DFT results

- Ti2NiPtGe2 (P-4m2): HSE bulk modulus 168 GPa